intermetallic Mn2OsSn [F-43m] by DFT (PBEsol) (remark: doubtful) => volume 14.1 Å³ per atom
NaNCO [R3m] by PBE0 => theoretical smallest direct gap 6.870 eV
intermetallic Y3ScHf4Ag4 [Cm] by AM05 (remark: doubtful: it includes the strain energy of another functional's geometry) => energy of mixing from ScHfAg and YHfAg in the Cmcm structure 7.494 meV/atom
Sr3La2O5Te [P4/mmm] by SevenNet-l3i5 (machine-learned potential) (remark: doubtful: it relaxed to a cell whose proportions differ from the given one's by over 8%; without LO-TO splitting) => highest zone-center phonon frequency 427 cm⁻¹
InPtPd2 [P4/mmm] by DFT (PBEsol) => resistivity at 300 K 13.5 μΩ cm
HfGe2TiO8 [Imm2] by DFT (r2SCAN) => theoretical band gap 2.13 eV
lanthanum magnesium platinum germanide (LaMgPtGe2) [I-4m2], lattice fixed to that of SrMgPtGe2 by optB88-vdW => density of states within about 0.2 eV of the Fermi level 0.282 states/eV per atom
Al6As5Sb [P-4m2] by DFT (PBEsol) => elastic Debye temperature 358.7 K